unsaturated bond on a Si atom bonded to three other Si atoms, close to the interface of Al2O3 on Si(001), 0.9 Å into the Si from interface 1, the upper (001) face of Si against Al2O3, total charge 0, reaction: Si-H + H′2 → Si-H′ + HH′ / HISS (remark: one path at one site in one model; more than one step, with one saddle converged; the same calculation in HSE06 missed its lab check) / ΔE_TS relative to a lone neutral passivated DB and H2 gas: 2.22 eV
an O dangling bond (backed by one Si) near the interface of SiO2 on Si(001), 3.8 Å into the amorphous SiO2 from interface 1, total charge 0, reaction: O-H + H′2 → O-H′ + HH′ / r2SCAN+rVV10 (remark: one path at one site in one model; the same calculation in HSE06 missed its lab check) / ΔE_TS relative to a lone neutral passivated DB and H2 gas: 2.70 eV / energy of the final state with respect to the neutral passivated site alone and a free H2 molecule: -0.08 eV
an N dangling bond (backed by two Si) near the interface of Si3N4 on the polar faces of GaN, 2.7 Å into the amorphous Si3N4 from interface 1, the Ga face, (0001), of GaN against Si3N4, total charge 0, reaction: N-H + H′2 → N-H′ + HH′ / HSE06 (remark: one path at one site in one model; the bonds that change differ from those named; an end point may not be fully relaxed; more than one step, with one saddle converged; not checked against measurements) / ΔE_TS relative to a lone neutral passivated DB and H2 gas: 2.19 eV
silicon dangling bond back-bonded to one oxygen and two germanium atoms near the interface of HfO2/SiO2 on Si0.75Ge0.25(001) biaxially strained to match silicon, 0.4 Å into the Si0.75Ge0.25 from interface 4, the lower (001) face of Si0.75Ge0.25 against SiO2, total charge 0, reaction: Si-H + H′2 → Si-H′ + HH′ / r2SCAN+rVV10 (remark: one path at one site in one model; the same calculation in HSE06 missed its lab check) / ΔE_TS relative to a lone neutral passivated DB and H2 gas: 2.07 eV / energy of the final state with respect to the neutral passivated site alone and a free H2 molecule: -0.27 eV